DFT results

crystal, method, remark, "adsorption energy of the adatom attached to the step from the lower terrace, free-atom reference (negative = bound) [eV]"
a single Sn adatom at an A step (with a square microfacet) of Re(0001), RPBE, the same calculation in r2SCAN+rVV10 missed its lab check on metal adatoms, -4.495
In monomer at an A step (square microfacet) on Ir(111), GGA-PBEsol, the same calculation in r2SCAN+rVV10 missed its lab check on metal adatoms, -4.799
Cr monomer at an A step (square microfacet) on Ag(111), GGA-PBEsol, the same calculation in r2SCAN+rVV10 missed its lab check on metal adatoms, -2.766